Task: estimate the r2SCAN meta-GGA result for the rubidium barium bismuth fluoride RbBaBiF6 (P3).
Answer: mass density 5.85 g/cm3, formation energy with respect to competing phases 2 meV per atom and atomization energy per atom 4.40 eV per atom

Task: estimate the DFT (PBE) result for PaAs2 (P4/nmm).
Answer: mass density 9.62 g/cm3, formation energy with respect to competing phases -111 meV per atom, atomization energy per atom 5.23 eV per atom and DOS at EF 0.68 per eV per atom

Q: What does DFT (PBE) give for Pt2AuCd intermetallic (P2/m)?
A: The mass density is 17.01 g/cm3, the formation energy with respect to competing phases is 24 meV per atom, the atomization energy per atom is 3.87 eV per atom and the DOS at EF is 0.50 per eV per atom.

Task: estimate the rev-vdW-DF2 result for the hafnium telluride HfTe3 (P21/m).
Answer: mass density 8.08 g/cm3, formation energy with respect to competing phases -7 meV per atom and DOS at EF 0.34 per eV per atom